Calculated properties

r²SCAN+rVV10 run on chlorinated m-HfO₂(1̄11) with 9.2 Cl/nm², reaction HfBr4* → Hf vacancy + HfBr4(g) at a top Hf atom (originally bonded to 4 O and 3 Cl), 1.31 nm^2 surface supercell (remark: not checked against measurements; includes the strain of a crowded layer; may include a rearrangement of the surface) finished: desorption energy of the etch product = 1.54 eV